Formula  Space group  Functional  L*  a*  CIELAB b*  Colour coordinate C* (CIELAB)
Ga<sub>3</sub>PtSr<sub>2</sub>  P-6m2, hexagonal  DFT-r2SCAN  78  -8  4  9
AlTaCo<sub>2</sub>  Fm-3m, cubic  DFT-r2SCAN  76  -5  -3  6
Ca8Mg  I4/mmm  DFT-r2SCAN  91  -2  7  7
TlRu<sub>2</sub>Th<sub>2</sub>  Cmmm, orthorhombic  DFT-r2SCAN  77  -1  -2  2
Ru<sub>2</sub>NbLa  P4/mmm, tetragonal  DFT-r2SCAN  80  0.00  3  3
NiPdIn2  Fm-3m  DFT-r2SCAN  76  -5  -4  7
Ag4Ga2Al  P-1  DFT-r2SCAN  90  0.00  1  1
Zn<sub>8</sub>CaLi<sub>3</sub>  P3m1, trigonal  DFT-r2SCAN  87  0.00  0.00  0.00
GaMnCrC  R3m, rhombohedral  DFT-r2SCAN  79  2  4  5
Al<sub>2</sub>AuNiLa  P4/nmm, tetragonal  DFT-r2SCAN  75  3  0.00  3
WRh8  I4/mmm  DFT-r2SCAN  88  0.00  -1  1
Sc5Ir4In  P4/mmm  DFT-r2SCAN  76  4  11  12